Simulation summary

crystal; system; method; remark; nickel–hydrogen bond length [Å]; minimum bond distance r_min(Ni–Si) [Å]; largest bonded Ni–Si distance [Å]; Ni–Al bond length to the adsorbate [Å]
pristine NiSi(010) in the Pnma setting with b as the smallest lattice parameter; "surface Ni atom (bonded to H and 4 Si, and to Al of the adsorbate; 0.2 Å above the adsorbate-free surface's top heavy atom) beside reacted AlMe3 (split into C2H6Al (on Ni and Si) and CH3 (on Si)), 0.89 nm⁻² coverage"; r²SCAN+rVV10; "the thin slab distorts; the surface is metastable, as it has a lower form; other products may be lower"; 1.59; 2.23; 2.35; 2.48